Simulation summary

r²SCAN predicts that a Cd substitutional on Ti in n = 2 Ruddlesden–Popper Sr3Ti2O7 (substitution level 1/8) (remark: doubtful: the moment doesn't fit the electron count, so bands are partly filled on this k-mesh) has a net magnetic moment of the simulation cell (spin only) of 1.057 Bohr magnetons and a largest on-site spin moment of 0.369 Bohr magnetons.
mTASK gives a neutral As vacancy (site 1 of 3) in GaAl5P3As3 (Pm) (24-atom cell) (remark: doubtful) a net magnetic moment of the simulation cell (spin only) of 0.996 Bohr magnetons.
LDA gives a Co substitutional on Mg in post-perovskite MgGeO3 (Cmcm, no. 63) (substitution level 1/6) a net magnetic moment of the simulation cell (spin only) of 3 Bohr magnetons and a largest on-site spin moment of 2.597 Bohr magnetons.
GGA-PBEsol predicts that a neutral Al vacancy defect (site 6 of 6) in trigonal Al6PAs3Sb2 (P3m1, no. 156) (supercell of 48 atoms) (remark: doubtful: the moment doesn't fit the electron count, so bands are partly filled on this k-mesh) has a net magnetic moment of the simulation cell (spin only) of 0.515 Bohr magnetons and a largest on-site spin moment of 0.039 Bohr magnetons.
r2SCAN+D3(BJ)-ATM gives a Sb substitutional on Zn in cubic Zn4P6N12O (I-43m, no. 217) (substitution level 1/8) a net magnetic moment of the simulation cell (spin only) of 1 Bohr magnetons and a largest on-site spin moment of 0.211 Bohr magnetons.
SOGGA predicts that an As substitutional on S (site 1 of 2) in monoclinic Zn3S2Te (Cc, no. 9) (substitution level 1/12) (remark: doubtful: the moment doesn't fit the electron count, so bands are partly filled on this k-mesh) has a net magnetic moment of the simulation cell (spin only) of 0.797 Bohr magnetons and a largest on-site spin moment of 0.124 Bohr magnetons.
GGA-PBEsol predicts that an Al substitutional on Mo (site 3 of 3) in a sheet of W2Mo3S2Se8 (substitution level 1/6) (remark: doubtful) has a net magnetic moment of the simulation cell (spin only) of 1 Bohr magnetons.
r²SCAN predicts that a Nb substitutional on Pb in galena (PbS) (Fm-3m, no. 225) (substitution level 1/16) has a net magnetic moment of the simulation cell (spin only) of 3.002 Bohr magnetons and a largest on-site spin moment of 2.073 Bohr magnetons.
DSH gives Sn substituting for P in Cd2GeSiP4 (I-4) (1 in 20) a net magnetic moment of the simulation cell (spin only) of 1 Bohr magnetons and a largest on-site spin moment of 0.264 Bohr magnetons.
GGA-PBEsol gives Fe substituting for Ir (site 2 of 2) in RuIr3 (I4/mmm) (1 in 24) (remark: doubtful) a net magnetic moment of the simulation cell (spin only) of 1.891 Bohr magnetons.
GGA-PBEsol gives Mn substituting for Fe in LiFeO3 (R-3) (1 in 8) a net magnetic moment of the simulation cell (spin only) of 1.003 Bohr magnetons and a largest on-site spin moment of 2.097 Bohr magnetons.
LDA predicts that a Sb substitutional on Ge in orthorhombic GeClBr (Pmn21, no. 31) (substitution level 1/8) has a net magnetic moment of the simulation cell (spin only) of 0.926 Bohr magnetons and a largest on-site spin moment of 0.438 Bohr magnetons.
rVV10 predicts that an In substitutional on Zn in orthorhombic BeZnI4 (I222, no. 23) (substitution level 1/8) has a net magnetic moment of the simulation cell (spin only) of 1 Bohr magnetons and a largest on-site spin moment of 0.258 Bohr magnetons.
r²SCAN predicts that a neutral S vacancy defect (site 3 of 4) in pseudo-hollandite TlCr5S8 (supercell of 28 atoms) (remark: not the ground state) has a net magnetic moment of the simulation cell (spin only) of 32 Bohr magnetons and a largest on-site spin moment of 3.272 Bohr magnetons.
r²SCAN predicts that a Ca substitutional on Cr in hexagonal CrSi2 (substitution level 1/9) (remark: doubtful: the moment doesn't fit the electron count, so bands are partly filled on this k-mesh) has a net magnetic moment of the simulation cell (spin only) of 1.434 Bohr magnetons and a largest on-site spin moment of 0.523 Bohr magnetons.
r²SCAN gives a neutral Te vacancy defect (4-fold site) in triclinic Y2PbTe4 (P-1, no. 2) (supercell of 35 atoms) (remark: doubtful: the moment doesn't fit the electron count, so bands are partly filled on this k-mesh) a net magnetic moment of the simulation cell (spin only) of 0.987 Bohr magnetons and a largest on-site spin moment of 0.102 Bohr magnetons.
r²SCAN predicts that a Cu substitutional on Zn (next to 4 Se) in trigonal Hg4Zn2Se3Te3 (P3m1, no. 156) (substitution level 1/6) (remark: doubtful: the moment doesn't fit the electron count, so bands are partly filled on this k-mesh) has a net magnetic moment of the simulation cell (spin only) of 0.773 Bohr magnetons and a largest on-site spin moment of 0.205 Bohr magnetons.
PBEsol+SOC predicts that Pd substituting for Sc in thortveitite (Sc2Si2O7) (C2/m) (1 in 8) has a net magnetic moment of the simulation cell (spin only) of 0.998 Bohr magnetons, a largest on-site spin moment of 0.597 Bohr magnetons and a highest atom-resolved orbital moment mL in absolute value of 0.149 Bohr magnetons.
rVV10 gives S substituting for Br in NbOCl2Br (C2) (1 in 6) a net magnetic moment of the simulation cell (spin only) of 1 Bohr magnetons and a largest on-site spin moment of 0.600 Bohr magnetons.
r²SCAN gives an Al substitutional on Ge (site 1 of 5) in trigonal Sn5Ge5Si2 (P3m1, no. 156) (substitution level 1/15) (remark: doubtful) a net magnetic moment of the simulation cell (spin only) of 0.342 Bohr magnetons and a largest on-site spin moment of 0.018 Bohr magnetons.
TM gives a Bi substitutional on S (site 1 of 3) in orthorhombic Li2B2S5 (Cmcm, no. 63) (substitution level 1/30) a net magnetic moment of the simulation cell (spin only) of 1 Bohr magnetons and a largest on-site spin moment of 0.360 Bohr magnetons.
r²SCAN predicts that a neutral As vacancy defect (3-fold site) in trigonal Ba3Au2Zn2As4 (P-3m1, no. 164) (supercell of 33 atoms) (remark: doubtful) has a net magnetic moment of the simulation cell (spin only) of 0.334 Bohr magnetons and a largest on-site spin moment of 0.021 Bohr magnetons.
GGA-PBEsol gives a Fe substitutional on Pt in a sheet of PtS2 (x_Fe = 8.33%) a net magnetic moment of the simulation cell (spin only) of 2 Bohr magnetons and a largest on-site spin moment of 1.758 Bohr magnetons.
SOGGA11 predicts that a neutral Lu vacancy in LuPO4 (I41/a) (24-atom cell) (remark: doubtful: the moment doesn't fit the electron count, so bands are partly filled on this k-mesh) has a net magnetic moment of the simulation cell (spin only) of 2.249 Bohr magnetons and a largest on-site spin moment of 0.323 Bohr magnetons.
r²SCAN predicts that a neutral Ta vacancy defect in orthorhombic Ta2O5 (Cmmm, no. 65) (supercell of 28 atoms) has a net magnetic moment of the simulation cell (spin only) of 3 Bohr magnetons and a largest on-site spin moment of 0.887 Bohr magnetons.
PBEsol+U gives a K substitutional on Cs in cubic Cs2NpBr6 (Fm-3m, no. 225) (substitution level 1/8) a net magnetic moment of the simulation cell (spin only) of 12 Bohr magnetons and a largest on-site spin moment of 3.330 Bohr magnetons.
GGA-PBEsol predicts that a Fe substitutional on P in chalcopyrite-type CuPN2 (substitution level 1/8) (remark: doubtful: the moment doesn't fit the electron count, so bands are partly filled on this k-mesh) has a net magnetic moment of the simulation cell (spin only) of 0.875 Bohr magnetons and a largest on-site spin moment of 0.447 Bohr magnetons.
GGA-PBEsol predicts that a Sr substitutional on Rb in orthorhombic Rb2Ag2HfS4 (C222, no. 21) (substitution level 1/8) (remark: doubtful) has a net magnetic moment of the simulation cell (spin only) of 0.210 Bohr magnetons and a largest on-site spin moment of 0.017 Bohr magnetons.
r²SCAN gives an O substitutional on F in trigonal AgTlGeF6 (P312, no. 149) (x_O = 5.56%) a net magnetic moment of the simulation cell (spin only) of 1 Bohr magnetons and a largest on-site spin moment of 0.379 Bohr magnetons.
SCAN predicts that Au substituting for W in 2H-WS2 (P63/mmc) (1 in 8) (remark: doubtful) has a net magnetic moment of the simulation cell (spin only) of 1.028 Bohr magnetons.
GGA-PBEsol predicts that Rh substituting for Fe in K3NaFe2O8 (P-3m1) (1 in 6) has a net magnetic moment of the simulation cell (spin only) of 11 Bohr magnetons and a largest on-site spin moment of 1.225 Bohr magnetons.
HSE06 predicts that a Ge substitutional on As in tetragonal Ga3AlP2As2 (P-4m2, no. 115) (substitution level 1/8) (remark: doubtful) has a net magnetic moment of the simulation cell (spin only) of 1 Bohr magnetons.